{"compound": "diamond-cubic germanium", "system": "pair made of carbon on a lattice site and sulfur on a lattice site, at the measured lattice, charge 0, atom: S with 3 Ge at 2.40 Å, part of the defect", "method": "r2SCAN meta-GGA", "Bader charge of S (ground state) [e]": -0.74}
{"compound": "clean Si(111)(2×2), adatom–rest-atom model", "system": "S atom (bonded to H and C, and to Si of the surface) of intact adsorbed EtSH, 0.65 nm⁻² coverage", "method": "r2SCAN on r2SCAN+rVV10 geometries", "remark": "the real surface's full reconstruction is left out; at best metastable, as a reacted form is lower", "Bader charge of S (ground state) [e]": -0.04}
{"compound": "pristine (0001) facet of hexagonal-phase La2O3", "system": "S atom (bonded to H and C, and to La of the surface) of intact adsorbed EtSH, 0.83 nm⁻² coverage", "method": "r2SCAN on r2SCAN+rVV10 geometries", "remark": "at best metastable, as a reacted form is lower; a little less sure, as it converged slowly", "Bader charge of S (with the core hole, counting its charge) [e]": -0.03, "adsorbate's gain of Bader electrons with the core hole (which overstates the charge transfer)": 0.13}